zinc-blende GaSb in F-43m | r²SCAN | a-axis length: 6.132 Å | density: 5.517 g/cm³ | average nearest-neighbor distance ⟨d_NN⟩: 2.655 Å | shortest Ga–neighbor distance in the first coordination shell: 2.655 Å | maximum distance from Ga to its first-shell neighbors: 2.655 Å; vs expt.: a = 6.09 Å (single crystal, 300 K), density 5.613 g/cm³ (cubic, 298 K)
Ga2AlNP2 in I-4m2, +1.5% uniaxial strain along [001] | PET-OMAD-S+D3(BJ) (machine-learned potential) | mean atomic volume: 17 A^3/atom
CaInAl in P-62m | PBEsol | bulk modulus B: 47 GPa
RhTa in P21/m | PBEsol (remark: without LO-TO splitting) | maximum zone-center phonon frequency (no LO-TO splitting): 212 cm^-1